First-principles data

compound  space group  case  theory  remark  hole effective mass mh* harmonically averaged over directions [m0]
HfO2  Pca21  -  rev-vdW-DF2  -  1.909
dipotassium hexachloropalladate  Fm3̄m  -  PBE  doubtful  1.636
GaCl2  Pnna  -1.5% biaxial strain in the (001) plane  PBEsol  doubtful  2.430
Sc3TaO7  C2221  +2% biaxial strain in the (001) plane, other dimensions held  revTPSS  -  1.561